Calculated properties

r2SCAN ΔSCF on r2SCAN+rVV10 geometries predicts that a surface O atom (bonded to H and Si, and to Al of the adsorbate; 0.3 Å below the adsorbate-free surface's top heavy atom) beside intact adsorbed AlH3(NEtMe2) on (101)-oriented α-cristobalite SiO2 with a single-silanol surface concentration of 4.9 × 10¹⁴ cm⁻² (coverage 0.61 per nm²) (remark: its lab check passed, but had no case like this) has a core-level O 1s binding energy (from the vacuum level of the adsorbate-free surface, calibrated to one measured line) of 538.91 eV, a core-level O 1s binding-energy shift (relative to the substrate's own line) of 0.94 eV, an initial-state part of the O 1s shift (relative to the substrate's own line) of 0.73 eV and a final-state (screening) part of the O 1s shift (relative to the substrate's own line) of 0.21 eV.
r2SCAN ΔSCF on r2SCAN+rVV10 geometries predicts that a surface O atom (bonded to Ga and In, and to Zn of the adsorbate; 0.3 Å below the adsorbate-free surface's top heavy atom) beside the adsorbed product of the step O-H* + O-ZnEt* → (O)2Zn* + C2H6 (earlier: ZnEt2 binds at O-H and loses Et as C2H6) on am-InGaZnO4 with a surface OH concentration of 6.9 per nm² (coverage 0.86 per nm²) (remark: its lab check passed, but had no case like this; one small patch, and a learned potential made the glass; the surface is metastable, as it has a lower form; the product may have lower forms) has a core-level O 1s binding energy (from the vacuum level of the adsorbate-free surface, calibrated to one measured line) of 535.38 eV, a core-level O 1s binding-energy shift (relative to the substrate's own line) of 0.83 eV, an initial-state part of the O 1s shift (relative to the substrate's own line) of 0.50 eV and a final-state (screening) part of the O 1s shift (relative to the substrate's own line) of 0.33 eV.
r2SCAN ΔSCF on r2SCAN+rVV10 geometries predicts that a surface O atom (bonded to 2 Ti, and to Ti of the adsorbate; 1.2 Å below the adsorbate-free surface's top heavy atom) beside the adsorbed product of the step O-H* + O-Ti(NMe2)3* → (O)2Ti(NMe2)2* + HNMe2 (earlier: Ti(NMe2)4 binds at O-H and loses NMe2 as HNMe2) on hydroxylated (001) surface of anatase TiO2 with 4.7 terminal OH groups per nm² (coverage 0.78 per nm²) (remark: its lab check passed, but had no case like this; the real surface's full reconstruction is left out; the product may have lower forms) has a core-level O 1s binding energy (from the vacuum level of the adsorbate-free surface, calibrated to one measured line) of 534.97 eV, a core-level O 1s binding-energy shift (relative to the substrate's own line) of -0.68 eV, an initial-state part of the O 1s shift (relative to the substrate's own line) of -0.69 eV and a final-state (screening) part of the O 1s shift (relative to the substrate's own line) of 0.01 eV.
LAK ΔSCF on r2SCAN geometries predicts that an O atom (bonded to 1 Ti at 1.96 Å and 2 Hf at 2.14 to 2.17 Å; 2.8 Å from the defect's centre; 1.9 Å into the monoclinic HfO2(010) from the electrode's outer plane) at an N vacancy (in the electrode's outer plane) in a stack of monoclinic HfO2(010) between TiN(001) electrodes with 7.5 more O per nm² (remark: atoms' shifts narrowly missed their lab check; one small model of the interface; includes a wider rearrangement of the stack; atoms move off their sites; the oxide's binding energies are probably too high) has a core-level O 1s binding energy (from the Fermi level, calibrated to one measured line) of 530.65 eV.
r2SCAN ΔSCF on r2SCAN+rVV10 geometries gives a surface O atom (bonded to H and 2 Al, and to Hf of the adsorbate; donating an H bond to O; 1.4 Å below the adsorbate-free surface's top heavy atom) beside intact adsorbed HfF4 on amorphous Al2O3 with 7.2 OH per nm² (coverage 0.90 per nm²) (remark: its lab check passed, but had no case like this; one small patch, and a learned potential made the glass; the surface is metastable, as it has a lower form; a bond of the surface opens) a core-level O 1s binding energy (from the vacuum level of the adsorbate-free surface, calibrated to one measured line) of 537.32 eV, a core-level O 1s binding-energy shift (relative to the substrate's own line) of 1.28 eV, an initial-state part of the O 1s shift (relative to the substrate's own line) of 0.75 eV and a final-state (screening) part of the O 1s shift (relative to the substrate's own line) of 0.53 eV.
r2SCAN ΔSCF gives an O atom (bonded to 3 Hf at 2.06 to 2.11 Å; 4.9 Å into the monoclinic HfO2(001) from the electrode's outer plane) in a stack of monoclinic HfO2(001) slab confined between the (001) faces of two Ti3AlC electrodes (remark: atoms' shifts narrowly missed their lab check; one small model of the interface; the stack's own moments are left out; the oxide's binding energies are probably too high) a core-level O 1s binding energy (from the Fermi level, calibrated to one measured line) of 531.75 eV.
LAK ΔSCF on r2SCAN geometries gives an O atom (bonded to 1 Si at 1.63 Å and 2 Al at 1.78 to 2.00 Å; bonded to the added Si; 3.3 Å into the amorphous Al2O3 from the electrode's outer plane) at Si on Al's site (2.9 Å into the amorphous Al2O3 from the electrode's outer plane) in a stack of amorphous Al2O3 layer between (110)-oriented molybdenum electrodes with an additional 6.2 oxygen atoms per square nanometre (remark: atoms' shifts narrowly missed their lab check; one small model of the interface; the stack has a lower, rebuilt form; includes a wider rearrangement of the stack; the oxide's binding energies are probably too high) a core-level O 1s binding energy (from the Fermi level, calibrated to one measured line) of 533.37 eV.
PBEsol ΔSCF on r2SCAN+rVV10 geometries predicts that a surface O atom (bonded to H and Si; level with the surface's top heavy atom; one of 4 alike) of (OH + H)/Si0.5Ge0.5(100) (Si–OH and Ge–H on each dimer, alternate sides of the row) (remark: one random arrangement of the alloy) has a core-level O 1s binding energy (from the vacuum level, calibrated to one measured line) of 536.49 eV.
r2SCAN ΔSCF on r2SCAN+rVV10 geometries gives a surface O atom (bonded to Zr, and to Zr of the adsorbate; 0.6 Å above the adsorbate-free surface's top heavy atom) beside the adsorbed product of the step (O)2Zr(NMe2)2* + H2O → (O)2Zr(NMe2)(OH)* + HNMe2 (earlier: Zr(NMe2)4 binds at O-H and loses NMe2 as HNMe2, then the grafted group loses NMe2 as HNMe2 to another O-H) on hydroxylated monoclinic ZrO2(-111), with 4.5 bridging OH per nm² (coverage 0.75 per nm²) (remark: its lab check passed, but had no case like this; the product may have lower forms) a core-level O 1s binding energy (from the vacuum level of the adsorbate-free surface, calibrated to one measured line) of 533.82 eV, a core-level O 1s binding-energy shift (relative to the substrate's own line) of -0.84 eV, an initial-state part of the O 1s shift (relative to the substrate's own line) of -0.94 eV and a final-state (screening) part of the O 1s shift (relative to the substrate's own line) of 0.10 eV.
HSE06 ΔSCF on r2SCAN+rVV10 geometries gives a surface O atom (bonded to Hf, and to Si of the adsorbate; accepting an H bond from O; level with the adsorbate-free surface's top heavy atom) beside the adsorbed product of the step O-SiMe2(NMe2)* + H2O → O-SiMe2(OH)* + HNMe2 (earlier: SiMe2(NMe2)2 binds at O-H and loses NMe2 as HNMe2) on hydroxylated (-111) surface of monoclinic HfO2 with 2.3 terminal and 2.3 bridging OH groups per nm² (coverage 0.76 per nm²) (remark: its lab check passed, but had no case like this; the product may have lower forms) a core-level O 1s binding energy (from the vacuum level of the adsorbate-free surface, calibrated to one measured line) of 535.52 eV and a core-level O 1s binding-energy shift (relative to the substrate's own line) of 0.32 eV.
PBEsol ΔSCF on r2SCAN+rVV10 geometries gives an O atom (bonded to C; one of 3 alike) of intact adsorbed dicobalt hexacarbonyl tert-butylacetylene on clean RuAl(110) (coverage 1.00 per nm²) (remark: its lab check passed, but had no case like this; at best metastable, as a reacted form is lower) a core-level O 1s binding energy (from the Fermi level, calibrated to one measured line) of 532.86 eV.
r2SCAN ΔSCF on r2SCAN+rVV10 geometries predicts that an O atom (bonded to C; 4.1 Å above the adsorbate-free surface's top heavy atom) of intact adsorbed Mo(CO)6 on bare Si(100), with buckled dimers (p(2×2)) (coverage 0.85 per nm²) (remark: its lab check passed, but had no case like this; at best metastable, as a reacted form is lower; less sure, as electrons probably drifted into a level that the hole pulls down) has a core-level O 1s binding energy (from the vacuum level of the adsorbate-free surface, calibrated to one measured line) of 538.92 eV.
r2SCAN ΔSCF on r2SCAN+rVV10 geometries predicts that an O atom (bonded to C, and to Ir of the surface) of intact adsorbed CF3COOH on bare Ir(111) (coverage 0.98 per nm²) (remark: its lab check passed, but had no case like this) has a core-level O 1s binding energy (from the Fermi level, calibrated to one measured line) of 530.24 eV.
PBEsol ΔSCF on r2SCAN+rVV10 geometries gives a surface O atom (bonded to 3 Pt; level with the surface's top heavy atom; one of 4 alike) of Pt(111) with one fcc-bound O atom per four top-layer Pt atoms (2×2 periodicity) a core-level O 1s binding energy (from the Fermi level, calibrated to one measured line) of 530.52 eV.
HSE06 ΔSCF on r2SCAN+rVV10 geometries gives an O atom (bonded to C and 2 Al; one of 2 alike) of gaseous isopropoxodimethylaluminium dimer ([AlMe2(OiPr)]2) (isolated molecule) (remark: its lab check passed, but lacked some of these elements) a core-level O 1s binding energy (from the vacuum level, calibrated to one measured line) of 537.72 eV and a core-level O 1s binding-energy shift (relative to O bonded to 2 H in gaseous H2O) of -2.18 eV.
HSE06 ΔSCF on r2SCAN+rVV10 geometries gives an O atom (in C5H7O2, which has no bond to the surface; bonded to C; accepting 3 H bonds from N; one of 2 alike) of reacted acetylacetone (enol) (split into C5H7O2 (with no bond to the surface) and H (on N)) on NH2- and NH-covered beta-phase Si3N4(0001) (6.0 and 6.0 per nm², respectively) (coverage 0.67 per nm²) (remark: its lab check passed, but had no case like this; other products may be lower) a core-level O 1s binding energy (from the vacuum level of the adsorbate-free surface, calibrated to one measured line) of 534.50 eV.
RPBE ΔSCF on r2SCAN+rVV10 geometries predicts that an O atom (bonded to N, and to Cu of the surface; one of 2 alike) of intact adsorbed NO2 on bare Cu(111) (coverage 1.14 per nm²) has a core-level O 1s binding energy (from the Fermi level, calibrated to one measured line) of 531.55 eV.
r2SCAN ΔSCF on r2SCAN+rVV10 geometries gives an O atom (in ClMoO2; bonded to Mo) of reacted MoO2Cl2 (split into ClMoO2 (on F, O and Zn) and Cl (on Zn)) on fluorinated wurtzite ZnO(10-10), with 11.9 F per nm² (coverage 0.75 per nm²) (remark: its lab check passed, but had no case like this; the surface is metastable, as it has a lower form; other products may be lower; less sure, as electrons probably drifted into a level that the hole pulls down) a core-level O 1s binding energy (from the vacuum level of the adsorbate-free surface, calibrated to one measured line) of 537.91 eV, a core-level O 1s binding-energy shift (relative to the substrate's own line) of 0.73 eV and a final-state (screening) part of the O 1s shift (relative to the substrate's own line) of -0.01 eV.
RPBE ΔSCF on r2SCAN+rVV10 geometries predicts that an O atom (bonded to C, and to 2 Ru of the surface) of intact adsorbed HCHO on Ru(0001), with a quarter layer of O in hcp hollows (2×2) (coverage 0.99 per nm²) has a core-level O 1s binding energy (from the Fermi level, calibrated to one measured line) of 530.62 eV.
HSE06 ΔSCF predicts that the mean line of the regular O atoms inside the amorphous SiO2 in a stack of all-amorphous SiO2-on-InGaZnO4 stack (remark: one small model of the interface; includes this model's interface dipole) has a core-level O 1s binding energy (from the valence band maximum of amorphous InGaZnO4, calibrated to one measured line) of 529.41 eV.
PBEsol ΔSCF on r2SCAN+rVV10 geometries predicts that an O atom (bonded to C; O-C 1.17 Å) of intact adsorbed Co(CO)3(NO) on bare NiAl(110) (coverage 1.08 per nm²) (remark: its lab check passed, but had no case like this) has a core-level O 1s binding energy (from the Fermi level, calibrated to one measured line) of 531.45 eV.
r2SCAN ΔSCF on r2SCAN+rVV10 geometries predicts that an O atom (bonded to C and Co; one of 6 alike) of gaseous tris(acetylacetonato)cobalt (Co(acac)3) (isolated molecule) has a core-level O 1s binding energy (from the vacuum level, calibrated to one measured line) of 536.64 eV, a core-level O 1s binding-energy shift (relative to O bonded to 2 H in gaseous H2O) of -3.26 eV, an initial-state part of the O 1s shift (relative to O bonded to 2 H in gaseous H2O) of -0.23 eV and a final-state (screening) part of the O 1s shift (relative to O bonded to 2 H in gaseous H2O) of -3.03 eV.
PBEsol ΔSCF on r2SCAN+rVV10 geometries gives a surface O atom (bonded to H and 3 Mg, and to O of the adsorbate; donating 2 H bonds to O; 0.2 Å above the adsorbate-free surface's top heavy atom) beside adsorbed atomic O on OH-terminated MgO(111) with a bridging OH density of 13.1 nm⁻² (coverage 1.09 per nm²) (remark: at best metastable, as a reacted form is lower; less sure, as electrons probably drifted into a level that the hole pulls down) a core-level O 1s binding energy (from the vacuum level of the adsorbate-free surface, calibrated to one measured line) of 536.61 eV and a core-level O 1s binding-energy shift (relative to the substrate's own line) of 4.25 eV.
RPBE ΔSCF on r2SCAN+rVV10 geometries predicts that an O atom (bonded to C; one of 2 alike) of gaseous carbon dioxide (CO2) (isolated molecule) has a core-level O 1s binding energy (from the vacuum level, calibrated to one measured line) of 541.26 eV and a core-level O 1s binding-energy shift (relative to O bonded to 2 H in gaseous H2O) of 1.36 eV.